Calculated properties

Calculations on an additional F atom in a-Hf₄₁Si₁₁N₄₈ (average over simulation cells, without tunneling correction) with RPBE + harmonic transition-state theory on rescaled r²SCAN geometries and vibrations (remark: not checked against measurements; a most stable site has a host atom moved to another place, and a lower one may have been missed; mostly host atoms move at a saddle, so the prefactor is poor; for H in metallic glasses such barriers are mostly above the measured ones; a learned potential made the glass; may be off by several orders of magnitude) yield a log10 of the diffusion coefficient in m²/s at 25 °C of -50.1, a log10 of the diffusion coefficient in m²/s at 100 °C of -41.4 and a log10 of the diffusion coefficient in m²/s at 400 °C of -26.0.
Calculations on O migration by the interstitial mechanism in Re (P63/mmc) (in the fastest direction, along [001]) with RPBE + harmonic transition-state theory on rescaled r²SCAN geometries and vibrations (remark: the same calculation in r2SCAN missed its lab check on diffusivities; reaching this path from the most stable site may cost more) yield a log10 of the diffusion coefficient in m²/s at 100 °C of -20.7, a log10 of the diffusion coefficient in m²/s at 400 °C of -14.3, a log10 of the diffusion coefficient in m²/s at 800 °C of -11.3, an effective activation energy of diffusivity, −k_B d(ln D)/d(1/T), at 400 °C of 1.06 eV and a base-10 logarithm of the Arrhenius prefactor for diffusion in m²/s at 400 °C of -6.4.
Calculations on P migration by the interstitial mechanism in RhSi (Pnma) (at rest P takes a site of Si and pushes that atom out, in the slowest direction, along [100]) with r²SCAN+rVV10 + harmonic transition-state theory on rescaled r²SCAN geometries and vibrations (remark: not checked against measurements; the lowest interstitial has a host atom off its site, which may take a high barrier to reach; in the undisturbed crystal it would dissolve less, bind to vacancies more strongly and perhaps move faster; one saddle of the network is mostly a move of host atoms, with an assumed prefactor; one hop wasn't confirmed by a DFT saddle, so a barrier may be higher; most of the impurity would be trapped at vacancies, so a measured diffusivity would be lower; reaching this path from the most stable site may cost more) yield a log10 of the diffusion coefficient in m²/s at 100 °C of -25.7, a log10 of the diffusion coefficient in m²/s at 400 °C of -17.5, a log10 of the diffusion coefficient in m²/s at 800 °C of -13.6, an effective activation energy of diffusivity, −k_B d(ln D)/d(1/T), at 400 °C of 1.37 eV and a base-10 logarithm of the Arrhenius prefactor for diffusion in m²/s at 400 °C of -7.2.
Calculations on He migration by the interstitial mechanism in ZrN (Fm-3m) with r²SCAN+rVV10 + harmonic transition-state theory on rescaled r²SCAN geometries and vibrations (remark: not checked against measurements; most of the impurity would be trapped at vacancies, so a measured diffusivity would be lower) yield a log10 of the diffusion coefficient in m²/s at 100 °C of -20.8, a log10 of the diffusion coefficient in m²/s at 400 °C of -14.3, a log10 of the diffusion coefficient in m²/s at 800 °C of -11.3, an effective activation energy of diffusivity, −k_B d(ln D)/d(1/T), at 400 °C of 1.08 eV and a base-10 logarithm of the Arrhenius prefactor for diffusion in m²/s at 400 °C of -6.2.